Calculated properties

compound, space group, case, functional, remark, result
GaAl3B2P6, Cm, -, PET-MAD-S 1.6 (machine-learned potential), without LO-TO splitting, highest optical phonon frequency at Γ 662 cm⁻¹
AlInO3, "P6_3/mmc, #194", "(0001)-plane biaxial strain: +1.5%, cell clamped out of plane", PBE, -, average electron effective mass 0.26 mₑ
Ga2In3P2As3, "R3m, #160", at 1 gigapascals, r2SCAN, -, ΔV/V0 -1.450 %
ZrBr, R-3m, -, LDA, doubtful, "near-Fermi-level density of states (DOS, window half-width ≈ 0.2 eV) 0.205 states/eV per atom"
SnPb3O4, "Pm, #6", +2% (001) biaxial strain, rev-vdW-DF2, -, average volume per atom 19.8 Å³ per atom
FeLiCs2F6, "P-3m1, #164", same cell size and shape as Rb2LiFeF6, PBE, -, largest on-site spin moment 3.893 μB
Ca2PBr, "P-6m2, #187", -, PBEsol, -, Hill shear modulus 11.53 GPa; VRH Young's modulus 31.33 GPa; second-order elastic constant C11 46.76 GPa; second-order elastic constant C12 41.87 GPa; second-order elastic constant C13 9.39 GPa
SiGe7, P3m1, -, PBEsol, -, ΔHf 0.01 eV atom⁻¹
Ta3NbC4, C2/m, -, PET-OMAD-S (machine-learned potential), -, wavenumber of the lowest-lying optical phonon at the Brillouin zone centre (negative if imaginary) 84.50 cm⁻¹
CaNa4Te2Cl2, "I4/mmm, #139", -, SevenNet-l3i5 (machine-learned potential), -, ΔHf -1.39 eV atom⁻¹
Sn2HfPb3O9, "Cmmm, #65", -, PBEsol, doubtful, hole effective mass (harmonic mean over directions) 1.712 mₑ
SnCoAg2, "P4/nmm, #129", -, PET-OMat-S (machine-learned potential), -, average volume per atom 17.0 Å³ per atom
VInSe4, "P2_1/c, #14", -, PBEsol, -, "near-Fermi-level density of states (DOS, window half-width ≈ 0.4 eV) 0.530 states/eV per atom; spin polarization ratio near the Fermi energy 13.40 %; largest on-site spin moment 1.467 μB"
TiHfSr2O6, "Amm2, #38", -, PBEsol, -, wavenumber of the lowest-lying optical phonon at the Brillouin zone centre (negative if imaginary) 72.53 cm⁻¹
ordered Sn0.5Ge0.5, "P6_3mc, #186", -, r2SCAN, -, D(EF) 0.008 states/eV per atom
elpasolite cesium sodium yttrium fluoride, "Fm-3m, #225", -, PBE, -, wavenumber of the lowest-lying optical phonon at the Brillouin zone centre (negative if imaginary) 62.57 cm⁻¹